compound  space group  theory  result
rubidium potassium gold oxide Rb2K2Au2O  Immm  r2SCAN shifted to the HSE06 gap  static index of refraction (electronic only) 2.09; ε_inf 4.38; optical constant n at 589 nm 2.48; long-wavelength Δn 0.045; birefringence at a wavelength of 589 nm 0.260; photon energy at which the direct absorption coefficient reaches 1 μm⁻¹ 1.95 eV
Au2InGa  P21/m  r2SCAN  absolute value of eQV_zz/h at the gallium nucleus 12.8 MHz; highest Ga NQR frequency 7.16 MHz
ytterbium copper germanide Yb3Cu4Ge4  Immm  r2SCAN  D_calc 9.24 g cm⁻³
La5RhIn2 intermetallic  Pbam  r2SCAN  reflectivity at 450 nm 48 %; reflectivity at 550 nm 55 %; reflectivity at 633 nm 55 %; reflectivity at 650 nm 55 %
cobalt gallium sulfide Co4GaS8  F-43m  r2SCAN  Bader volume averaged over Co sites 9.1 Å3; Bader volume averaged over Ga sites 13.0 Å3; Bader volume averaged over S sites 20.8 Å3
Sc2MgPt2 intermetallic  P4/mbm  r2SCAN  ε_1 at 633 nm -8.5; imaginary part of the relative permittivity at 633 nm 13
strontium copper arsenide Sr3Cu4As4  P-3m1  r2SCAN  shortest Cu–As bond length 2.40 angstrom; shortest Sr–As bond length 3.11 angstrom
silver rhodium bromide Ag2RhBr6  P-31m  HSE06  calculated E_g (one spin channel) 2.39 eV